SnGe3SeSTe2 in Pm by GW (G0W0 from PBEsol) (remark: doubtful: the k-points may have missed a band edge, or a crossing of bands) => computed Eg 0.32 eV
NbFeP in Pnma by r2SCAN meta-GGA => electronic DOS in a window of about ±0.4 eV centered on the Fermi energy 0.422 states/eV per atom
monoclinic dibarium titanate by DFT (PBEsol) => a 6.102 Å, b-axis lattice constant 7.614 Å, unit-cell edge length c 11.74 Å, interaxial angle β in the conventional cell 117.3 °
Ga3NP2 in I-4m2, (100) surface, 7.3 Å film by PBEsol+D3(BJ) => surface energy σ 1.15 J/m^2
InAl5P2Sb4 in Cm, point defect Ga_Al (site 2 of 5), Ga doping level: 10% by HSEsol => computed widest band gap in the vicinity of the Fermi level 0.768 eV, computed energy gap between occupied and unoccupied states 0.768 eV
rock-salt magnesium selenide, point defect Re_Mg, on 1 of 16 sublattice sites by WC => net magnetic moment of the simulation cell (spin only) 1.053 Bohr magnetons, largest local spin magnetic moment μ_spin 0.836 Bohr magnetons
Ag5Al in C2/m by r2SCAN meta-GGA => a 4.988 Å, b-axis lattice constant 8.616 Å, unit-cell edge length c 5.004 Å, ρ 9.278 g/cm^3, mean nearest-neighbour distance 2.845 Å, mean separation ⟨d⟩ between aluminum and its 12 closest neighbors 2.875 Å
cadmium(II) telluride (CdTe) by HSE06 hybrid DFT => computed widest band gap in the vicinity of the Fermi level 1.561 eV, computed energy gap between occupied and unoccupied states 1.561 eV [expt.: band gap 1.44 eV (β, 300 K)]
MnFe2Ge in F-43m by r2SCAN meta-GGA (remark: doubtful; without LO-TO splitting) => highest phonon wavenumber at q = 0 (without LO–TO splitting) 279 cm-1
PbCdSeTe in P1, point defect Al_Pb (next to 3 Se), on 1 of 9 sublattice sites by DFT-LDA => computed widest band gap in the vicinity of the Fermi level 0.506 eV, computed energy gap between occupied and unoccupied states 0.000 eV
silver aluminium telluride (AgAlTe2) in I-42d, point defect Rh_Al, on 1 of 8 sublattice sites by SevenNet-l3i5 (machine-learned potential) => substitutional energy 1.73 eV
La3NPBi in P2_1/m, (110) surface, 7.7-Å-thick slab by r2SCAN+D3(BJ)-ATM+SOC => EA 2.82 eV
Ga3TeSeS, two-dimensional structure by r2SCAN meta-GGA (remark: doubtful) => EA 3.60 eV
SrRhZnIn in R3m, (11-20) surface, 8.8 Å film by DFT (PBEsol) => surface energy σ 0.93 J/m^2
GaAlAsSb in Pmm2, point defect V_Sb[0] (next to 2 Al and 4 Ga), 24-atom supercell, referenced to the pure elements by mBEEF (remark: doubtful: it includes the strain energy of another functional's geometry) => formation energy E_f 1.38 eV
Rb3K2AgSb2 in R-3m, (11-20) surface, 9.1-Å-thick slab by HSE06 hybrid DFT => EA 2.42 eV